## bare monoclinic ZrO2(001), surface Zr atom (bonded to 6 O; 1.1 Å below the surface's top heavy atom; one of 4 alike)
HSE06 ΔSCF on r2SCAN+rVV10 geometries results
remark: its lab check passed, but had no case like this; the surface is metastable, as it has a lower form; its calibration, in a metal, may not carry over; less sure for a transition metal in a compound
Zr 3d5/2 CEBE (vs. vacuum, calibrated to one measured line): 187.13 eV